We ran DFT (r2SCAN) on YScCu (No. 62) and found that its ρλ along the worst axis is 60.1 ×10⁻¹⁶ Ω m².

When Ir3B2 (Fdd2) is calculated with DFT (r2SCAN), the ρλ along the worst axis is 14.9 ×10⁻¹⁶ Ω m².

We ran r2SCAN+U on Ba₂FePtO₆ (No. 166) and found that its ρλ along the worst axis is 195 ×10⁻¹⁶ Ω m² and its degree of spin polarization of the current is -100 %.

We ran DFT (r2SCAN) on Mo₄Fe₃ (No. 191) and found that its ρλ along the worst axis is 13.9 ×10⁻¹⁶ Ω m².

When HfCuSn₂ (No. 129) is calculated with DFT (r2SCAN), the ρλ along the worst axis is 19.3 ×10⁻¹⁶ Ω m².

We ran DFT (r2SCAN) on YRu₄Si₂ (No. 136) and found that its ρλ along the worst axis is 18.1 ×10⁻¹⁶ Ω m².

We ran DFT (r2SCAN) on Ag₄Au₇Zn (No. 2) and found that its ρλ along the worst axis is 13.8 ×10⁻¹⁶ Ω m².

We ran DFT (r2SCAN) on LaHfPd₂ (No. 166) and found that its ρλ along the worst axis is 23.1 ×10⁻¹⁶ Ω m².

We ran DFT (r2SCAN) on SrAu₈Bi₃ (No. 160) and found that its ρλ along the worst axis is 38.9 ×10⁻¹⁶ Ω m².

We ran DFT (r2SCAN) on Ti₂NbAs₂ (No. 127) and found that its ρλ along the worst axis is 20.8 ×10⁻¹⁶ Ω m².

When YPt₂Al₃ (No. 191) is calculated with DFT (r2SCAN), the ρλ along the worst axis is 21.9 ×10⁻¹⁶ Ω m².

We ran DFT (r2SCAN) on Ag₂GaSnS₄ (No. 82) and found that its ρλ along the worst axis is 140 ×10⁻¹⁶ Ω m² and its degree of spin polarization of the current is -55 %.

We ran DFT (r2SCAN) on Ba₆Pt₂Zn (No. 162) and found that its ρλ along the worst axis is 67.0 ×10⁻¹⁶ Ω m² and its degree of spin polarization of the current is -13 %.

We ran DFT (r2SCAN) on Ag₅SbSe₅ (No. 12) and found that its ρλ along the worst axis is 42.4 ×10⁻¹⁶ Ω m².

We ran DFT (r2SCAN) on Sc₆Pd₅Zn (No. 65) and found that its ρλ along the worst axis is 11.3 ×10⁻¹⁶ Ω m².

We ran DFT (r2SCAN) on Zr₂Co₂Zn (No. 127) and found that its ρλ along the worst axis is 24.8 ×10⁻¹⁶ Ω m².